Calculated properties

[MACE-MPA-0 (machine-learned potential)] Pb3Sn3SeS5 [Cm, monoclinic], (100)-plane biaxial strain: +1.5%, cell clamped out of plane: lowest optical phonon at the zone centre (negative if imaginary) = 34.63 cm⁻¹
[r2SCAN] Co2CuSi2 [P4/mbm, tetragonal]: resistivity from phonons at 300 K (in the basal plane) = 12.81 μΩ cm, resistivity from phonons at 300 K (along c) = 14.51 μΩ cm, electron-phonon coupling constant λ = 0.148, electrons' mean free path at 300 K = 14.72 nm
[r2SCAN] CaPtFeSi2 [I-4m2, tetragonal]: formation energy = -0.67 eV per atom
[HSE06] Ca3S2Te [P-3m1], -2.25% biaxial strain in the (0001) plane, other dimensions held: calculated band gap = 1.80 eV
[HSE06] Cu2ZnSiS2Te2 [C2, monoclinic], biaxial ε_∥ = -0.75%, (001) plane: longest distance from Si to its first shell of neighbours = 2.164 Å, strain normal to the (001) plane = 0.721 %
[DD-PBE0] AgGeNS [C2/c]: calculated band gap = 1.76 eV
[PET-OMat-S (machine-learned potential)] Cu2HgSnS4 [I-42m, tetragonal], uniaxial [110] strain of -2%: lowest optical phonon at the zone centre (negative if imaginary) = 43.62 cm⁻¹
[PBEsol] Hg3ZnS3Te [Pm, monoclinic]: bulk modulus = 57 GPa
[LDA] Sc2Au3Ag [P4mm, tetragonal] (remark: doubtful: it includes the strain energy of another functional's geometry): formation energy = -0.76 eV per atom
[r2SCAN+rVV10] gallium germanium telluride (GaGeTe) [C2/m, monoclinic], +2.25% uniaxial deformation along [100], cell otherwise fixed: energy relative to the unstrained cell = 4.152 meV/atom, uniaxial stress, positive in tension = 2.096 GPa
[r2SCANh] copper zinc tin sulphide (Cu2ZnSnS4) [I-42m, tetragonal], uniaxial [100] strain of +1.5%: calculated smallest direct gap = 1.030 eV, energy relative to the unstrained cell = 0.741 meV/atom, uniaxial stress, positive in tension = 0.810 GPa
[SCAN] Cs2Y2S3Te [P3m1, trigonal], biaxial ε_∥ = -1.5%, (0001) plane: volume = 30.6 Å³ per atom
[GAM] MnCo2Zn4 [R-3m, rhombohedral]: density of states within about 0.2 eV of the Fermi level = 0.799 states/eV per atom, spin polarisation near the Fermi level = -53.56 %, largest spin moment on one atom = 3.599 μB
[HSE06] Cu2Co2PtNi [P4/mmm, tetragonal]: net magnetic moment = 0.95 μB per atom
[r2SCAN] ordered Zr0.75Ti0.25N [Pmm2, orthorhombic]: formation energy = -1.84 eV per atom
[DD-RSH-CAM] Sr4Sb2O [I4mm, tetragonal], biaxial ε_∥ = +1.2%, (001) plane: calculated smallest direct gap = 1.970 eV